DFT results

compound & space group & system & theory & remark & result & observed \\
\hline
SnHgAgCuSe$_2$Te$_2$ & C2, No. 5 & -0.8% (010) biaxial strain & DFT-PBEsol & - & V/N 28.2 A^3/atom & - \\
MgPb$_2$S$_2$Se & P$\bar{3}$m1, No. 164 & - & PET-OMAD-S (machine-learned potential) & - & lowest zone-center optical phonon frequency (negative if imaginary) 48.09 1/cm & - \\
double perovskite NbScBa$_2$O$_6$ & - & - & DFT-r2SCAN & - & total (electronic + ionic) dielectric constant 47.2 & NbScBa2O6 (phase not stated): static permittivity 35.7 (ceramic, microwave) \\
Cu2SiS3 & Cmc21 & -3% biaxial strain in the (001) plane & DFT-PBEsol & without LO-TO splitting & highest Γ-point phonon frequency 570 1/cm & - \\
cubic V$_2$MoCr & F$\bar{4}$3m & biaxially strained by +1.5% in the (001) plane & DFT-PBEsol & without LO-TO splitting & highest Γ-point phonon frequency 304 1/cm & - \\
Ca2PdNiZn & Imm2 & - & DFT-PBEsol & - & DOS within ~0.2 eV of E$_F$ 0.465 states/eV per atom & - \\
SnGe$_4$Se$_6$ & C2/m, No. 12 & - & GAM & - & heat of formation -0.14 eV/atom & - \\
KN$_3$ & P4/mmm, No. 123 & - & MS0 & - & computed direct gap E$_g$,dir 4.116 eV & - \\